Computed values

## ordered In0.5Al0.5N (space group Pmn21), N_{i} (q = 0), 32-atom cell, μi = μi(pure element)
r²SCAN+D4 results
formation enthalpy: 4.05 eV

## CuRh (space group I41/amd), (001) surface, 11.1 Å slab
PBEsol results
N(E) within ~0.2 eV of EF: 1.539 states/eV per atom

## K2RbCs3Sb2 (space group P3m1)
PBEsol results
isotropic shear modulus μ (Hill approximation): 6.19 GPa
isotropic Young's modulus in the Voigt–Reuss–Hill (VRH) scheme: 15.69 GPa
C11: 21.24 GPa
C12: 8.46 GPa
C13: 4.97 GPa

## HgCdSTe (space group I212121)
HSE06 results
calculated largest energy gap near the Fermi level: 0.660 eV
calculated energy of the lowest unoccupied state relative to the highest occupied state: 0.660 eV

## Al4Ir3 (space group R-3m)
mBEEF results
remark: doubtful: it includes the strain energy of another functional's geometry
formation energy: -0.95 eV/atom

## NbTiGe2Si2 (space group C2), (100) surface, 4.3 Å slab
r2SCAN results
mean distance to the closest neighbouring atom: 2.515 Å
film thickness (nucleus to nucleus): 2.484 Å
minimum interatomic distance: 2.442 Å

## MgLa2ZrO6 (space group P21/c), (010) surface, 8.6 Å film
PBEsol results
calculated Eg (direct): 3.512 eV

## CrTi2Zr2N5 (space group I4/mmm), (110) surface, 8.7 Å slab
BLYP results
remark: doubtful: it includes the strain energy of another functional's geometry
surface energy γ: 0.85 J/m2

## AgRhCa2N (space group P4/mmm)
r2SCAN results
lattice constant a: 5.024 Å
c: 3.791 Å
density: 5.292 g/cm3
mean distance to the closest neighbouring atom: 2.392 Å
average nearest-neighbor distance around Ca (CN = 2): 2.512 Å

## NbAu2 (space group P6/mmm), (10-10) surface, 16.0 Å film
PBEsol results
surface energy γ: 2.22 J/m2

## V2MgCl6 (space group C2/m), isolated sheet, number of layers: 1
r²SCAN+D3(BJ) results
remark: not the ground state
E_vac − E_CBM: 2.88 eV

## Al3Ga4P7 (space group R3), As_{P} (site 3 of 3), sublattice concentration 1/21
HSE06 results
calculated largest energy gap near the Fermi level: 2.270 eV
calculated energy of the lowest unoccupied state relative to the highest occupied state: 2.270 eV